Ba2TiTaO6 (P4/mmm) was studied in DFT (PBEsol), where its near-Fermi-level density of states (DOS, window half-width ≈ 0.2 eV) equals 0.214 states/eV per atom. Sc2YN3 (P-3m1) (on the lattice of Sc2InN3) was studied in DFT-LDA, where its near-Fermi-level density of states (DOS, window half-width ≈ 0.2 eV) equals 0.040 states/eV per atom. Si2CGe (P3m1) was studied in DFT (PBEsol), where its near-Fermi-level density of states (DOS, window half-width ≈ 0.2 eV) equals 0.168 states/eV per atom. Within r2SCAN meta-GGA, Ru4Cu3Al3 (C2/m) (-1.5% biaxial strain in the (001) plane) is found to have a near-Fermi-level density of states (DOS, window half-width ≈ 0.2 eV) of 0.687 states/eV per atom, an energy relative to the unstrained structure of 3.440 meV atom⁻¹ and an avg. in-plane stress (+ = tension) of -2.842 GPa. Au3Ag2Sn (C2/m) was studied in DFT (PBEsol) (remark: doubtful), where its near-Fermi-level density of states (DOS, window half-width ≈ 0.2 eV) equals 0.241 states/eV per atom. LaAg3Si2 (P6/mmm) was studied in rSCAN, where its near-Fermi-level density of states (DOS, window half-width ≈ 0.2 eV) equals 0.429 states/eV per atom. A 2D sheet of PbSnGeTe4 was studied in MS2 (remark: doubtful: the average over energy may be far from the value at the Fermi level itself, and can even change the other way), where its near-Fermi-level density of states (DOS, window half-width ≈ 0.2 eV) equals 0.493 states/eV per atom. Within LAK, Pb2CGe (R3m) is found to have a near-Fermi-level density of states (DOS, window half-width ≈ 0.2 eV) of 0.240 states/eV per atom and an avg. Fermi velocity v_F of 5.658 10⁵ m/s. Within DFT-LDA, VWS2Se2 (P3m1) is found to have a near-Fermi-level density of states (DOS, window half-width ≈ 0.2 eV) of 0.532 states/eV per atom, a spin polarisation of the electronic states near the Fermi level of -4.34 % and a largest local magnetic moment (spin contribution) of 0.116 Bohr magnetons. Within DFT (PBE), Sr2HfMnO6 (P4/mmm) (remark: not the ground state; doubtful) is found to have a near-Fermi-level density of states (DOS, window half-width ≈ 0.2 eV) of 0.134 states/eV per atom and a spin polarisation of the electronic states near the Fermi level of 89.09 %. Within optB88-vdW, NbMoS4 (P-6m2) (+1.5% uniaxial strain along [11-20], other dimensions held) is found to have a near-Fermi-level density of states (DOS, window half-width ≈ 0.2 eV) of 0.451 states/eV per atom. Within SCAN, W (Im-3m) (+2% biaxial strain in the (001) plane) is found to have a near-Fermi-level density of states (DOS, window half-width ≈ 0.2 eV) of 0.414 states/eV per atom and an avg. Fermi velocity v_F of 8.590 10⁵ m/s. Within DFT (PBE), TiNbGe2 (Cmmm) (-1% biaxial strain in the (001) plane) is found to have a near-Fermi-level density of states (DOS, window half-width ≈ 0.2 eV) of 0.555 states/eV per atom, an avg. Fermi velocity v_F of 4.107 10⁵ m/s, an energy relative to the unstrained structure of 1.728 meV atom⁻¹ and an avg. in-plane stress (+ = tension) of -1.693 GPa. Li2Fe2PAs (P4mm) (+1% biaxial strain in the (110) plane) was studied in DFT (PBE), where its near-Fermi-level density of states (DOS, window half-width ≈ 0.2 eV) equals 0.564 states/eV per atom. Cu6Ir3Pt (P-6m2) (at 8 GPa) was studied in DFT-LDA, where its near-Fermi-level density of states (DOS, window half-width ≈ 0.2 eV) equals 0.855 states/eV per atom. Within DFT-LDA, HfW2VN2 (P4mm) (at 2 GPa) is found to have a near-Fermi-level density of states (DOS, window half-width ≈ 0.2 eV) of 0.424 states/eV per atom.